| compound | symmetry | functional | result |
|---|---|---|---|
| TcBr3 | Pmmn | r²SCAN+rVV10 | C44 10.1 GPa; C55 3.9 GPa; C66 4.3 GPa |
| CaAu<sub>2</sub>Al<sub>3</sub> | No. 12 | DFT-r2SCAN | C44 47.0 GPa; C55 33.4 GPa; C66 42.7 GPa; C15 -2.2 GPa; C25 5.1 GPa; C35 -3.1 GPa |
| CaAl<sub>2</sub>Si<sub>6</sub>O<sub>16</sub> | No. 1 | DFT-r2SCAN | C44 26.3 GPa; C55 33.2 GPa; C66 29.7 GPa; C14 -6.5 GPa; C15 -1.5 GPa; C16 -9.5 GPa |
| La3InO3 | C2/m | DFT-r2SCAN | C44 34.3 GPa; C55 37.0 GPa; C66 38.9 GPa; C15 5.7 GPa; C25 -6.2 GPa; C35 -3.9 GPa |
| Ba<sub>2</sub>B<sub>2</sub>O<sub>5</sub> | No. 14 | DFT-r2SCAN | C46 -4.3 GPa |
| Y<sub>2</sub>Ir<sub>2</sub>Al | No. 71 | DFT-r2SCAN | C11 210 GPa; C12 102 GPa; C13 107 GPa; C22 248 GPa; C23 64.9 GPa; C33 188 GPa |
| TiF<sub>3</sub> | No. 15 | r²SCAN+U | C11 38.8 GPa; C12 -22.1 GPa; C13 19.6 GPa; C22 54.6 GPa; C23 19.0 GPa; C33 78.8 GPa |
| K<sub>2</sub>CeMnO<sub>4</sub> | No. 10 | r²SCAN+U | C11 143 GPa; C12 71.0 GPa; C13 40.9 GPa; C22 161 GPa; C23 43.2 GPa; C33 147 GPa |
| CaPtIn<sub>4</sub> | No. 63 | DFT-r2SCAN | C11 109 GPa; C12 33.5 GPa; C13 61.2 GPa; C22 130 GPa; C23 44.6 GPa; C33 84.8 GPa |
| Mg2AuZn | P21/m | DFT-r2SCAN | C11 131 GPa; C12 53.7 GPa; C13 43.2 GPa; C22 143 GPa; C23 43.2 GPa; C33 75.9 GPa |
| BaMg<sub>3</sub>Ge<sub>2</sub> | No. 12 | DFT-r2SCAN | C11 89.3 GPa; C12 22.8 GPa; C13 20.6 GPa; C22 91.9 GPa; C23 29.3 GPa; C33 79.6 GPa |
| Pr<sub>2</sub>Re<sub>3</sub>B<sub>6</sub> | No. 15 | DFT-r2SCAN | C11 435 GPa; C12 144 GPa; C13 121 GPa; C22 386 GPa; C23 138 GPa; C33 381 GPa |